amorphous indium gallium oxide with an atomic In:Ga ratio of 1:5, Ga atom (with a share of the trapped electrons; neighbours O at 1.96, 2.01, 2.02 and 2.11 Å; nearest metal Ga at 2.45 Å; 3.15 Å from the defect) at interstitial H (charge -1; as a hydroxyl; nearest metals Ga at 2.3 Å, Ga at 2.8 Å, Ga at 2.8 Å, Ga at 2.8 Å and Ga at 3.2 Å)
functional: HSE06 ΔSCF on r2SCAN geometries
remark: not checked against measurements; a learned potential made the glass; the structure isn't a minimum in HSE06; metals trap two of the electrons, and in HSE06 such forms are almost never as stable as charge +1; without the cell's charged background, about 0.2 eV higher per unit of positive charge
core-level Ga 2p binding-energy shift (relative to its element's mean in the defect-free film): -0.65 eV

amorphous Ga-Zn oxide (Ga:Zn = 2:1), Ga atom (neighbours O at 1.81, 1.89, 2.10 and 2.14 Å; H at 1.60 Å; nearest metal Ga at 2.96 Å; 1.6 Å from the defect) at interstitial H (charge -1; as H on metal; nearest metals Ga at 1.6 Å, Zn at 1.8 Å, Ga at 2.9 Å, Ga at 3.2 Å and Zn at 3.2 Å)
functional: HSE06 ΔSCF on r2SCAN geometries
remark: not checked against measurements; a learned potential made the glass; usually not the lowest form at this charge; without the cell's charged background, about 0.2 eV higher per unit of positive charge
core-level Ga 2p binding-energy shift (relative to its element's mean in the defect-free film): -0.42 eV

SiO₂ on the polar planes of GaN, Ga atom (bonded to 1 O at 1.89 Å and 3 N at 1.89 to 1.95 Å; bonded to the added O; 1.5 Å into the GaN from the interface at the N face (000-1) of GaN) at an N dangling bond (backed by three Ga) with O in place of the N (charge 0; 1.1 Å into the GaN from the interface at the N face (000-1) of GaN) in a stack
functional: PBEsol ΔSCF on HSE06 geometries
remark: atoms' shifts narrowly missed their lab check; one small model of the interface
core-level Ga 2p binding-energy shift (relative to the same atom without the defect): 0.19 eV
initial-state part of the Ga 2p shift (relative to the same atom without the defect): 0.09 eV
final-state (screening) part of the Ga 2p shift (relative to the same atom without the defect): 0.10 eV

amorphous indium gallium zinc oxide with an atomic ratio of In:Ga:Zn = 1:4:1, Ga atom (neighbours O at 1.82, 1.84, 1.96, 2.07 and 2.26 Å; nearest metal Zn at 2.97 Å; 2.34 Å from the defect) at interstitial H (charge +1; as a hydroxyl; nearest metals Ga at 2.3 Å, Zn at 2.4 Å, Zn at 2.4 Å, Ga at 2.7 Å and Ga at 3.0 Å)
functional: r2SCAN ΔSCF
remark: not checked against measurements; a learned potential made the glass; without the cell's charged background, about 0.2 eV higher per unit of positive charge
core-level Ga 2p binding-energy shift (relative to its element's mean in the defect-free film): 0.36 eV